Computed values

| Crystal | Space group | System | Functional | Remark | Result |
|---|---|---|---|---|---|
| Ag2InGaO4 | P312 | - | DFT (r2SCAN) | doubtful | hole effective mass (harmonic mean over directions) 1.217 mₑ |
| Cd3 Mn1 S3 Se1 | Amm2, no. 38 | - | DFT (r2SCAN) | - | hole effective mass (harmonic mean over directions) 0.378 mₑ; max. atomic spin moment m_s 4.430 μ_B; median ħω of optical transitions 5.883 eV |
| SnGe4Te5 | Cm | -2% uniaxial strain along [100] | DFT (PBEsol) | - | hole effective mass (harmonic mean over directions) 0.130 mₑ; strain energy per atom -0.189 meV per atom; uniaxial stress (tension positive) -0.043 GPa |
| C2H9N4O4As | Cc, no. 9 | on the lattice of C2H9N4O4P | r²SCAN+D3(BJ) | doubtful | hole effective mass (harmonic mean over directions) 4.147 mₑ |